We ran HISS+SOC on a (001)-oriented film of Au3Cu2 (approximately 13 Å in thickness, {111}-oriented with respect to the parent tetragonal axes) and found that its theoretical bandgap energy is 0.00 eV.